{"compound": "BaPd2Ga", "space_group": "P63/mmc", "system": "(10-10) surface, 3.8 Å film", "method": "HISS", "work function [eV]": 2.67}